{"formula": "B2 nickel monoaluminide", "case": "(110) slab, slab thickness = 18.4 Å", "xc": "DFT (LDA)", "remark": "doubtful: it includes the strain energy of another functional's geometry", "E_surf [J m⁻²]": 2.03}
{"formula": "Ag1 La1 O2", "sg": "P6₃/mmc, No. 194", "case": "(112̄0) slab, slab thickness = 7.7 Å", "xc": "MACE-MPA-0+D3(BJ) (machine-learned potential)", "E_surf [J m⁻²]": 0.95}
{"formula": "alpha-gallium trifluoride", "case": "(101̄0) slab, slab thickness = 5.7 Å", "xc": "DFT-PBE", "remark": "doubtful: it includes the strain energy of another functional's geometry", "E_surf [J m⁻²]": 0.58}
{"formula": "TiCoSi", "sg": "Pnma", "case": "(100) surface, 12.1 Å film", "xc": "PET-OMat-S (machine-learned potential)", "E_surf [J m⁻²]": 2.55}
{"formula": "Mg1 S1 Se1 Zn1", "sg": "P3m1, No. 156", "case": "(112̄0) slab, slab thickness = 8.1 Å", "xc": "PBE+U", "remark": "doubtful: it includes the strain energy of another functional's geometry", "E_surf [J m⁻²]": 0.40}
{"formula": "Li4Cl3Br", "sg": "R-3m", "case": "(11-20) surface, 3.7 Å film", "xc": "DFT-PBEsol", "E_surf [J m⁻²]": 0.35}
{"formula": "Ag2 Cd1 Li1", "sg": "Fm3̄m, No. 225", "case": "(110) slab, slab thickness = 9.4 Å", "xc": "r2SCAN+D3(BJ)", "remark": "doubtful: it includes the strain energy of another functional's geometry", "E_surf [J m⁻²]": 1.04}
{"formula": "ε-dititanium nitride", "case": "(001) slab, slab thickness = 4.5 Å", "xc": "PET-OMAD-S (machine-learned potential)", "E_surf [J m⁻²]": 2.74}
{"formula": "Zr2TiNbN4", "sg": "C2/m", "case": "(010) surface, 6.3 Å film", "xc": "PET-MAD-S 1.6 (machine-learned potential)", "E_surf [J m⁻²]": 2.67}
{"formula": "indium (In)", "sg": "I4/mmm, No. 139", "case": "(001) slab, slab thickness = 6.7 Å", "xc": "PET-OMat-S (machine-learned potential)", "E_surf [J m⁻²]": 0.33, "measured": "In (I4/mmm): mean surface energy 0.674 J/m² (high temperature, near melting point)"}
{"formula": "hcp cadmium metal", "sg": "P6₃/mmc, No. 194", "case": "(0001) slab, slab thickness = 15.9 Å", "xc": "DFT-PBE", "E_surf [J m⁻²]": 0.26, "measured": "Cd (phase not stated): mean surface energy 0.67 J/m² (573 K)"}
{"formula": "Hf1 N2 Ti1", "sg": "P6̄m2, No. 187", "case": "(112̄0) slab, slab thickness = 6.1 Å", "xc": "DFT-PBE", "E_surf [J m⁻²]": 2.48}